formula	symmetry	method	remark	energy of mixing from IrSnSe4 and IrGeSe4 in the C2/m structure [meV/atom]
Ir<sub>2</sub>SnGeSe<sub>8</sub>	P-1, No. 2	LDA	doubtful: it includes the strain energy of another functional's geometry	5.884